{"compound": "SiO2 on biaxially strained Si0.75Ge0.25(110) (in-plane lattice constant of Si)", "system": "Si dangling bond (backed by three Si, a centre of the Pb family) near the interface, 0.7 Å into the Si0.75Ge0.25 from interface 2, total charge 0, reaction: Si-H + H2O → Si-OH + H2", "method": "RPBE + transition-state theory with a kT/h prefactor", "remark": "one path at one site in one model; the bonds that change differ from those named; the products have a lower arrangement; not checked against measurements", "log10(k_rev/s⁻¹) with zero-point energy correction at 125 °C": 1.4, "log10(k_rev/s⁻¹) with zero-point energy correction at 400 °C": 6.3}
{"compound": "a Ga dangling bond (backed by three As) near the interface of Al2O3 on In0.5Ga0.5As(110)", "system": "1.2 Å into the In0.5Ga0.5As from interface 1, the upper (110) face of In0.5Ga0.5As against Al2O3, total charge -1, reaction: Ga-H + H in a bond of the channel → bare Ga + H2", "method": "HSE06 + transition-state theory with a kT/h prefactor", "remark": "one path at one site in one model; the atom ends bonded to another, not bare; the bonds that change differ from those named; not checked against measurements", "log10(k_rev/s⁻¹) with zero-point energy correction at 125 °C": 1.4, "log10(k_rev/s⁻¹) with zero-point energy correction at 400 °C": 6.4}